DFT results

## LiSnAs (space group R-3m), (10-11) surface, 14.4 Å film
HSE03 results
ionisation energy: 3.77 eV

## ZnMoO4, sheet
DFT-r2SCAN results
ionisation energy: 7.95 eV

## Li2TeI6 (space group R-3), sheet, 2 layers
HSE12s results
ionisation energy: 6.90 eV

## Ca2AsI (space group R-3m), (11-20) surface, 6.5 Å film
DFT-HSE06 results
ionisation energy: 3.97 eV

## ZrSHBr, neutral Br-site vacancy in a sheet, 48-site supercell
DFT-PBEsol results
remark: doubtful
ionisation energy: 6.04 eV

## RaBe2P2(100) surface (space group I4/mmm), 7.5 Å slab
DFT-HSE06 results
ionisation energy: 4.40 eV

## Ba2CaMoO6(010) surface (space group C2/m), 5.9 Å slab
HLE17 results
ionisation energy: 6.14 eV

## Pb4S3Se (space group P21/m), (010) surface, 8.4 Å film
HISS+SOC results
ionisation energy: 5.28 eV